When a neutral Rh vacancy in Rh2YCa (P4/mmm) (simulation box of 32 atoms) is calculated with HISS, the average DOS within approximately ±0.4 eV of the Fermi level is 0.280 states/eV per atom.

We ran DFT-r2SCAN on NiCoHf2Si4 (Pm) and found that its average DOS within approximately ±0.4 eV of the Fermi level is 0.324 states/eV per atom.

When Al6Cu4CaSr (P6/mmm) is calculated with vdW-DF3-opt1 (remark: doubtful), the average DOS within approximately ±0.4 eV of the Fermi level is 0.322 states/eV per atom.

We ran HSE03 on SnAg2SbTe4 (P2/m) and found that its average DOS within approximately ±0.4 eV of the Fermi level is 0.246 states/eV per atom.

We ran SCAN on Ni5Sc (P6/mmm) and found that its average DOS within approximately ±0.4 eV of the Fermi level is 0.857 states/eV per atom, its spin polarization around the Fermi energy is -45.58 % and its maximum site-projected spin moment is 0.487 Bohr magnetons.

When Al3Fe2Si (Fd-3m) is calculated with PBEsol+SOC, the average DOS within approximately ±0.4 eV of the Fermi level is 0.592 states/eV per atom.

When a Mg atom occupying a Pd lattice site in B2 CuPd (with 25% magnesium) is calculated with DFT-HSE06, the average DOS within approximately ±0.4 eV of the Fermi level is 0.233 states/eV per atom.

When a neutral Al vacancy in AlTaY (P4/nmm) (simulation box of 24 atoms) is calculated with DFT-HSE06, the average DOS within approximately ±0.4 eV of the Fermi level is 0.679 states/eV per atom.

We ran DFT-r2SCAN on a neutral S self-interstitial in InNb6S8 (P3) (simulation box of 30 atoms) (remark: doubtful: the average over energy may be far from the value at the Fermi level itself, and can even change the other way) and found that its average DOS within approximately ±0.4 eV of the Fermi level is 0.221 states/eV per atom.

When a neutral Ca vacancy (next to 9 Ca and 3 La) in La2Ca3 (R-3m) (simulation box of 35 atoms) is calculated with DFT-r2SCAN, the average DOS within approximately ±0.4 eV of the Fermi level is 1.300 states/eV per atom.

We ran GAM on GaFe5Ge2 (I4/mmm) and found that its average DOS within approximately ±0.4 eV of the Fermi level is 0.939 states/eV per atom, its spin polarization around the Fermi energy is -56.57 % and its maximum site-projected spin moment is 2.739 Bohr magnetons.

When a Pb atom occupying a Ga lattice site in GaTa4Te4Se4 (F-43m) (1 out of 4) is calculated with DFT-HSE06, the average DOS within approximately ±0.4 eV of the Fermi level is 0.524 states/eV per atom.

We ran r²SCAN+SOC on a neutral Au vacancy (site 5 of 5) in Ag3Au12Pd (P4/mmm) (simulation box of 32 atoms) and found that its average DOS within approximately ±0.4 eV of the Fermi level is 0.302 states/eV per atom.

When a Zn atom occupying a Co lattice site (next to 4 Co and 8 Ni) in Ni8Co3 (C2/m) (with 16.7% zinc) is calculated with DFT-PBEsol, the average DOS within approximately ±0.4 eV of the Fermi level is 1.254 states/eV per atom, the spin polarization around the Fermi energy is -66.22 %, the total spin moment per cell is 17.89 Bohr magnetons and the maximum site-projected spin moment is 1.716 Bohr magnetons.

We ran DFT-PBEsol on VZr6Sb2 (P31m) and found that its average DOS within approximately ±0.4 eV of the Fermi level is 0.863 states/eV per atom.

We ran DFT-HSE06 on a neutral Sr vacancy in Sr2Mg4Sn3Bi (P-4m2) (30-atom cell) and found that its average DOS within approximately ±0.4 eV of the Fermi level is 0.234 states/eV per atom.

When a Zn atom occupying an Al lattice site in Al3Nb4 (Cmmm) (1 out of 12) is calculated with SCAN+rVV10, the average DOS within approximately ±0.4 eV of the Fermi level is 0.732 states/eV per atom.

When a Li atom occupying a Pd lattice site (site 1 of 3) in ZnPd8Mg2 (P4/mmm) (1 out of 32) is calculated with DFT-HSE06, the average DOS within approximately ±0.4 eV of the Fermi level is 0.431 states/eV per atom.

We ran optB88-vdW on a Ti atom occupying a Zr lattice site (next to 3 Ir and 4 P) in IrZr2P (P-1) (1 out of 16) and found that its average DOS within approximately ±0.4 eV of the Fermi level is 0.705 states/eV per atom.

We ran DFT-HSE06 on a neutral Ga vacancy (4-fold site) in La2Ag4InGa3 (P-4m2) (30-atom cell) and found that its average DOS within approximately ±0.4 eV of the Fermi level is 0.517 states/eV per atom.

When a neutral Hf vacancy in Co4Zr3Hf (Pmmm) (simulation box of 32 atoms) is calculated with DFT-PBEsol, the average DOS within approximately ±0.4 eV of the Fermi level is 0.934 states/eV per atom.

When a Pb atom occupying a Pd lattice site in MoSi2-type PdTi2 (1 out of 9) is calculated with AM05, the average DOS within approximately ±0.4 eV of the Fermi level is 0.874 states/eV per atom.

We ran r²SCAN-L on Ti3ZnAl2 (P4/mmm) and found that its average DOS within approximately ±0.4 eV of the Fermi level is 0.900 states/eV per atom.

We ran DFT-r2SCAN on a neutral Au vacancy (next to 8 Au, 3 Ti and 1 Zr) in Au6TiZr (C2/m) (simulation box of 32 atoms) and found that its average DOS within approximately ±0.4 eV of the Fermi level is 0.621 states/eV per atom.

We ran DFT-HSE06 on neutral H in an interstitial position in Rh2Y3 (R-3) (simulation box of 30 atoms) and found that its average DOS within approximately ±0.4 eV of the Fermi level is 0.506 states/eV per atom.

When InNb2 (P21/m) is calculated with r²SCAN+D3(BJ)+SOC (remark: doubtful: the average over energy may be far from the value at the Fermi level itself, and can even change the other way), the average DOS within approximately ±0.4 eV of the Fermi level is 0.661 states/eV per atom.

When a Hf atom occupying a Ti lattice site in CuCo3TaTi (R3m) (1 out of 4) is calculated with DFT-PBEsol, the average DOS within approximately ±0.4 eV of the Fermi level is 1.311 states/eV per atom.

We ran TM on neutral N in an interstitial position in Al3Cu2NiIr2 (Cmm2) (simulation box of 32 atoms) and found that its average DOS within approximately ±0.4 eV of the Fermi level is 0.500 states/eV per atom.

When a Li atom occupying a Cu lattice site in CuNiRu2 (P4/mmm) (1 out of 9) is calculated with r²SCAN+rVV10, the average DOS within approximately ±0.4 eV of the Fermi level is 1.143 states/eV per atom.

When ZnPdMgBa (R3m) is calculated with DFT-HSE06, the average DOS within approximately ±0.4 eV of the Fermi level is 0.473 states/eV per atom.

We ran BEEF-vdW on a Ni atom occupying a Zn lattice site in Ga3ZnRh4La2 (P-4m2) (1 out of 4) and found that its average DOS within approximately ±0.4 eV of the Fermi level is 0.559 states/eV per atom.

When Ni substituting for Cu in Y2AuCuSi2 (P-6m2) (1 in 4) is calculated with SOGGA, the average DOS within approximately ±0.4 eV of the Fermi level is 0.465 states/eV per atom.